Simulation summary

InGaAlP3 in #44
functional: GGA-PBEsol
K0: 79 GPa

ScInGe2O7 in #5
functional: GGA-PBE
cell parameter a: 6.723 Å
b lattice parameter: 8.876 Å
cell parameter along the c axis: 4.982 Å
D_calc: 4.780 g/cm³
⟨dNN⟩: 1.833 Å
conventional-cell β: 102.9 deg

ordered In0.4Al0.6As in #5
functional: HSE06@PBE
calculated E_gap: 1.72 eV

Al4GeO8 in #12, (001) surface plane, 15.2 Å thick layer
functional: PBE+D3
remark: doubtful: it includes the strain energy of another functional's geometry
E_surf: 2.03 J m⁻²

Hf2CSn MAX phase
functional: GGA-PBEsol
near-Fermi-level density of states (DOS, window half-width ≈ 0.4 eV): 0.344 states/eV per atom

WSiC2 in #156, neutral Si_C defect (next to 3 Si and 1 W), simulation box of 32 atoms
functional: GGA-PBEsol
average outward relaxation of the first-neighbor shell around the defect: 0.305 Å
maximum atomic displacement in the host lattice: 0.691 Å

TiGeSi in #22
functional: r²SCAN
near-Fermi-level density of states (DOS, window half-width ≈ 0.4 eV): 0.343 states/eV per atom

matlockite-type bismuth oxybromide, two-dimensional structure, 2L
functional: MACE-MPA-0+D3(BJ) (machine-learned potential)
energy of cleavage: 0.33 J m⁻²

lithium arsenide in #225, (110) surface plane, 6.5 Å thick layer
functional: GGA-PBE
⟨dNN⟩: 2.541 Å
film thickness (nucleus to nucleus): 4.588 Å
shortest nearest-neighbor distance: 2.484 Å

CdI2-type iron(II) bromide
functional: rVV10
cell parameter a: 3.747 Å
cell parameter along the c axis: 6.176 Å
D_calc: 4.769 g/cm³
⟨dNN⟩: 2.639 Å
mean interlayer distance: 6.176 Å
observed: a = 3.74 Å (CdI2 type), density = 4.636 g/cm³ (298 K)

TaSiC2 in #156, As_C defect (next to 4 Ta), sublattice concentration 1/16
functional: rev-vdW-DF2
remark: doubtful: it includes the strain energy of another functional's geometry
ΔE_sub: 2.01 eV

tetragonal tungsten disilicide in #139, As_Si defect, dopant: As, 10%
functional: GGA-PBEsol
near-Fermi-level density of states (DOS, window half-width ≈ 0.4 eV): 0.206 states/eV per atom

TaVO5 in #11, (010) surface plane, 3.7 Å thick layer
functional: DFT-LDA
calculated E_gap: 1.78 eV

orthorhombic zinc monoantimonide, Ga_Zn defect, dopant: Ga, 6.25%
functional: r²SCAN
cell parameter a: 6.223 Å
b lattice parameter: 7.760 Å
cell parameter along the c axis: 8.162 Å
average distance from the dopant site to its 5 nearest neighbors: 2.798 Å
atomic volume change ΔΩ/Ω0: 0.738 %

gamma-tellurium dioxide, (001) surface plane, 8.8 Å thick layer
functional: PET-OMat-S (machine-learned potential)
E_surf: 0.45 J m⁻²

GeSi2N4 in #74
functional: GGA-PBE
cell parameter a: 5.623 Å
b lattice parameter: 5.642 Å
cell parameter along the c axis: 7.966 Å

CoFe in #65, (010) surface plane, 16.2 Å thick layer
functional: GGA-PBE
total magnetic moment per atom: 2.23 μB/atom

rock-salt ZrN in Fm-3m, (001) surface, 15.9 Å film
functional: GGA-PBEsol
E_surf: 1.62 J m⁻²

CaAgNiP2 in #119, (100) surface plane, 8.1 Å thick layer
functional: GGA-PBEsol
E_surf: 0.95 J m⁻²

CuAu-ordered GaAs0.5P0.5
functional: GGA-PBE
enthalpy of mixing ΔH_mix from the F-43m end members GaP and GaAs: 8.122 meV/atom

B6N3AsP2 in #157
functional: rev-vdW-DF2
remark: doubtful
electron band mass: 0.49 m_e

CaF2-type nickel disilicide
functional: revTPSS
near-Fermi-level density of states (DOS, window half-width ≈ 0.4 eV): 0.299 states/eV per atom

Cu2ZrP2 in P-3m1, (0001) surface, 18.3 Å film
functional: GGA-PBEsol
E_vac − EF: 4.63 eV

Sn3SeTe2 in #164
functional: DFT-LDA
calculated HOMO-LUMO gap: 0.052 eV